Computed values

Compound	Case	Theory	Remark	Result
4H-SiC(0001), with one OH on each top Si atom, after replacing 3.1 OH per nm² by Cl	0.98 nm² cell	HSE06//r2SCAN+rVV10	on the hexagonally stacked one of this polytype's two terraces; r2SCAN+rVV10 missed its lab check on level shifts; the starting surface has a lower form	vacuum-level shift ΔE_vac from the unmodified surface, with the slab-interior potential as reference 0.39 eV
bare TiSi2(001) in the C54 phase	reaction Hf(NMe2)4 → Hf(NMe2)3* + NMe2* (Hf(NMe2)4 = tetrakis(dimethylamido)hafnium) at a full inhibitor layer of pyridine (bound by pyridine → C5H4N* + H*; 3.8 per nm²), less one molecule per cell,, 1.57 nm² supercell	r2SCAN+rVV10	not checked against measurements; the inhibitors move aside, over an unknown barrier; the slab has a lower form	energy of the adsorbed products relative to the separated reactants 0.78 eV
(10-10) surface of AlN with one NH2 group bonded to each outermost aluminum and one hydrogen atom to each outermost nitrogen	band of the antisymmetric N-H stretch of NH2 bonded to Al and Hf (one mode per cell) at the reacting site after the step N-H* + HfCl4 → N-HfCl3* + HCl, cell area 0.9 nm²	HSE06-D3(BJ)	not checked against measurements; the product may have lower forms	IR intensity per cell with the field normal to the surface 0.2 km/mol
gaseous FeCl(CO)2	name: dicarbonylchloroiron	PBE0-D3(BJ)//ωB97X-D3(BJ)	not checked against measurements; a ground state's spin is unsure	vertical IP 8.30 eV; adiabatic IP 7.87 eV; VEA 1.60 eV; adiabatic electron affinity 2.05 eV